First-principles data

Q: What does PBE0-1/3 give for W3Te5Se [No. 8] (on the lattice of W3Te5S)?
A: The theoretical band gap E_g is 2.37 eV.

Q: What does HSE06+D3(BJ) give for GaSnSe3 [No. 162] (+1.5% biaxial strain in the (0001) plane, other dimensions held)?
A: The theoretical band gap E_g is 0.43 eV.

Q: What does HSEsol give for L10 AuCu [No. 123]?
A: The theoretical band gap E_g is 0.00 eV.

Q: What does GW (G0W0@PBE) give for Sr2TlInBrCl5 [No. 1]?
A: The theoretical band gap E_g is 5.58 eV.

Q: What does HSE06 give for GaO [Imm2]?
A: The theoretical band gap E_g is 2.82 eV.

Q: What does HSE06 give for KIrS2 [No. 160]?
A: The theoretical band gap E_g is 2.30 eV.

Task: estimate the r2SCAN+rVV10 result for Mg2LaNbO6 [No. 87].
Answer: theoretical band gap E_g 1.89 eV

Task: estimate the HSE12s result for SrCaAsI [No. 160].
Answer: theoretical band gap E_g 2.20 eV